Within PET-OMat-S (machine-learned potential), Sn3Pb4SeTe6 (C2/m) is found to have a lowest optical phonon at the zone centre (negative if imaginary) of -72.76 cm⁻¹.

NaPbRhH6 (F-43m) was studied in BEEF-vdW, where its lowest optical phonon at the zone centre (negative if imaginary) equals 64.83 cm⁻¹.